Np3As4 (I-43d): calculated and measured properties

Net moment
- measured: 0.57 μB (saturation moment per atom, magnetization)
- calculated, r²SCAN: 0 μB/atom